* reaction Mo((CH3)3CN)2(N(CH3)2)2* → Mo(CH3C(CH2)(CH3)N)((CH3)3CN)(N(CH3)2)2* + H* on Mo(110) precovered with 4.6 CO per nm², surface cell area 1.75 nm²: harmonic transition-state theory on rev-vdW-DF2 (remark: this method missed its lab check on clean surfaces' barriers; any barrier to entering the layer is left out; may be too fast, as any rise to the separated fragments isn't counted) log10 of the reactive uptake coefficient at 300 °C, excluding site blocking by the layer 0.0
* reaction Ru(dmbd)(CO)3* → Ru(dmbd)(CO)2* + CO* on Ru(10-15) precovered with 1.2 dmbd per nm², 1.69 nm² cell, dmbd: 2,3-dimethylbutadiene: harmonic transition-state theory on optB88-vdW//rev-vdW-DF2 (remark: the same calculation in rev-vdW-DF2 missed its lab check on clean surfaces' barriers; only an estimate, as no saddle converged; may be too fast, as any rise to the separated fragments isn't counted) log10 of the reactive uptake coefficient at 300 °C, excluding site blocking by the layer 0.0
* the reaction RhCl(PF3)2* → RhCl(PF3)* + PF3* on Rh(211) precovered with 5.6 Cl per nm², 1.78 nm² cell: harmonic transition-state theory on r2SCAN+rVV10//rev-vdW-DF2 (remark: the same calculation in rev-vdW-DF2 missed its lab check on clean surfaces' barriers; the slab's lower magnetic state isn't used; may be too fast, as any rise to the separated fragments isn't counted) log10 of the reactive uptake coefficient at 300 °C, excluding site blocking by the layer 0.0
* the reaction Ir(cod)(Cp)* → Ir(Cp)* + cod* on Ir(211) precovered with 7.7 O per nm², 1.82 nm² cell, cod: 1,5-cyclooctadiene: harmonic transition-state theory on optB88-vdW//rev-vdW-DF2 (remark: the same calculation in rev-vdW-DF2 missed its lab check on clean surfaces' barriers; any barrier to entering the layer is left out; may be too fast, as any rise to the separated fragments isn't counted) log10 of the reactive uptake coefficient at 300 °C, excluding site blocking by the layer -0.1